Simulation summary

crystal	system	method	remark	segregation energy at the most favourable site relative to the corresponding bulk NiAl site, negative if bound [eV]
silver replacing aluminum at a Σ5 (310)[001] symmetrical tilt boundary in CsCl-structured NiAl	number of solute atoms per unit GB area = 1.29 nm⁻²	RPBE	not checked against measurements	-0.61